Calculated properties

| Compound | Space group | Case | Functional | Remark | Result |
|---|---|---|---|---|---|
| Cr3Au5 | Cmmm | - | r2SCAN | not the ground state | volumetric mass density 13.88 g/cm^3; average nearest-neighbor distance 2.783 Å; a 7.405 Å; unit-cell edge length b 8.499 Å; lattice parameter c 4.337 Å; average bond length from Au to its 12 closest atoms 2.908 Å |
| BaOsFeO₆ | No. 149 | - | CHGNet 0.3.0 (machine-learned potential) | - | compression modulus 59 GPa |
| Sc₄AsSb₂Bi | No. 10 | - | r2SCAN | - | D(E) averaged from about 0.4 eV below to about 0.4 eV above E_F 0.165 states/eV per atom |
| Ag₂HgGeSSe₃ | No. 8 | - | PBEsol+D3(BJ) | - | theoretical energy gap between occupied and unoccupied states 0.030 eV |
| HfZr₃MoC₅ | No. 160 | F_C (site 3 of 5), sublattice concentration 1/15 | r2SCAN | - | substitutional energy -3.48 eV |
| Mg₅HfAu₆(100) surface | No. 12 | t_film = 20.9 Å | SG4 | - | vacuum work function 4.05 eV |
| Ca₂Pd₃AuAl₄ | No. 115 | Na_Ca, sublattice concentration 1/8 | PBEsol | - | substitutional energy 1.44 eV |
| Ir5Cu2 | Immm | - | r2SCAN | - | theoretical energy gap 0.00 eV |
| CsMnCl₃ | No. 221 | V_Cl⁰, 40-site supercell | PBEsol | doubtful | total spin magnetic moment of the cell 0.000 Bohr magnetons; maximum site-projected spin moment 4.271 Bohr magnetons |
| Nb₂VSi₂(101) surface | No. 127 | t_film = 12.4 Å | PBEsol | - | surface formation energy 2.73 J/m^2 |
| Ag₂Ga₂SSe₃(100) surface | No. 5 | t_film = 16.3 Å | rev-vdW-DF2 | - | electron affinity χ 5.02 eV |
| AgInSn | F-43m | Ga substituting for In, 1 in 8 | HSE06 | doubtful: it includes the strain energy of another functional's geometry | substitutional energy 0.24 eV |